DFT results

PtRhO<sub>4</sub> (space group P2/m); r²SCAN; mean spins with what they induce (Rh) 0.99 μB
Sr2GdRuO6 (space group I4/m); r²SCAN; mean spins with what they induce (Gd) 6.95 μB; mean spins with what they induce (Ru) 2.88 μB
NiV<sub>2</sub>Se<sub>4</sub> (space group C2/m); r²SCAN (remark: With all its spins parallel, the crystal lies 20 meV per spin above this order in r2SCAN, which is far more than in the model. So its spins don't follow the model, and none of these values can be relied on); mean spins with what they induce (Ni) 1.52 μB; mean spins with what they induce (V) 1.97 μB
Tl2VBr5 (space group Cmcm); r²SCAN+U+rVV10; mean spins with what they induce (V) 2 μB
beta-TiCl<sub>3</sub>; r²SCAN+U+rVV10; mean spins with what they induce (Ti) 1 μB
FrVCl<sub>3</sub> (space group P6<sub>3</sub>/mmc); r²SCAN+U+rVV10; mean spins with what they induce (V) 3 μB
LiAc<sub>3</sub>Mn<sub>2</sub>O<sub>9</sub> (space group P-3m1); r²SCAN+U; mean spins with what they induce (Mn) 3 μB
RbSr2Cr2F11 (space group I4/mmm); r²SCAN+U; mean spins with what they induce (Cr) 3 μB
Co(HSeO<sub>3</sub>)<sub>2</sub>·2H<sub>2</sub>O (space group P2<sub>1</sub>/c); r²SCAN+U+rVV10; mean spins with what they induce (Co) 3 μB
calcium manganese pyrophosphate (CaMnP2O7) (space group #2); r²SCAN+U; mean spins with what they induce (Mn) 5 μB
Tl<sub>2</sub>NiMn<sub>2</sub>O<sub>6</sub> (space group R-3); r²SCAN+U+rVV10; mean spins with what they induce (Ni) 2 μB; mean spins with what they induce (Mn) 3 μB
TiV<sub>2</sub>O<sub>4</sub> (space group Fd-3m); r²SCAN; mean spins with what they induce (V) 2.72 μB
inverse trirutile Cr2WO6 (space group P42/mnm); r²SCAN+U; mean spins with what they induce (Cr) 3 μB
Sr<sub>2</sub>InRuO<sub>6</sub> (space group P2<sub>1</sub>/c); r²SCAN; mean spins with what they induce (Ru) 3 μB
CrSnSbO<sub>6</sub> (space group P4<sub>2</sub>nm); r²SCAN+U; mean spins with what they induce (Cr) 3 μB
BaCaMnTe<sub>3</sub> (space group Pnma); r²SCAN; mean spins with what they induce (Mn) 4.91 μB
Ca<sub>2</sub>VH<sub>6</sub> (space group Fm-3m); r²SCAN; mean spins with what they induce (V) 3 μB
V(C<sub>4</sub>O<sub>4</sub>)F·2H<sub>2</sub>O (space group P2<sub>1</sub>/c); r²SCAN+U+rVV10; mean spins with what they induce (V) 2 μB
spodiosite-type Ca<sub>2</sub>CrO<sub>4</sub>Cl; r²SCAN+U; mean spins with what they induce (Cr) 1 μB
Mo(SO<sub>4</sub>)<sub>2</sub> (space group P-1); r²SCAN+U+rVV10; mean spins with what they induce (Mo) 2 μB
ZrFeAl<sub>5</sub> (space group P4/mmm); r²SCAN (remark: With all its spins parallel, the crystal lies 43 meV per spin above this order in r2SCAN, which is far less than in the model. So its spins don't follow the model, and none of these values can be relied on); mean spins with what they induce (Fe) 0.96 μB
GdCuO<sub>2</sub> (space group P6<sub>3</sub>/mmc); r²SCAN; mean spins with what they induce (Gd) 7 μB
Ba<sub>2</sub>YMnO<sub>6</sub> (space group Fm-3m); r²SCAN; mean spins with what they induce (Mn) 3.83 μB
SrCu<sub>3</sub>Rh<sub>4</sub>O<sub>12</sub> (space group Im-3); r²SCAN; mean spins with what they induce (Cu) 0.52 μB; mean spins with what they induce (Rh) 0.71 μB
AlCr<sub>2</sub>VS<sub>6</sub> (space group R3); r²SCAN; mean spins with what they induce (V) 2 μB
alpha-VO(TeO<sub>3</sub>); r²SCAN+U; mean spins with what they induce (V) 1 μB
CaFeCuC (space group P4/nmm); r²SCAN (remark: With all its spins parallel, the crystal lies 0.96 meV per spin above this order in r2SCAN, which is far less than in the model. So its spins don't follow the model, and none of these values can be relied on); mean spins with what they induce (Fe) 0.89 μB
CsKCuCl<sub>4</sub> (space group P2<sub>1</sub>/m); r²SCAN+U+rVV10; mean spins with what they induce (Cu) 1 μB
MnHfCl6 (space group R-3); r²SCAN+U+rVV10; mean spins with what they induce (Mn) 5 μB
VRh<sub>2</sub>Zn (space group Fm-3m); r²SCAN; mean spins with what they induce (V) 1.84 μB
Ho<sub>2</sub>NiB<sub>4</sub>O<sub>10</sub> (space group P2<sub>1</sub>/c); r²SCAN+U; mean spins with what they induce (Ni) 2 μB
FrNiVF<sub>6</sub> (space group Imma); r²SCAN+U; mean spins with what they induce (Ni) 2 μB; mean spins with what they induce (V) 2 μB